amorphous-phase InGaZnO₄, Zn atom (bonded to 4 O at 1.92 to 2.02 Å), quenched sample no. 4, free of defects by LAK on r2SCAN geometries (remark: such values missed their lab check; a learned potential made the glass) => quadrupole coupling C_Q of ⁶⁷Zn 18.9 MHz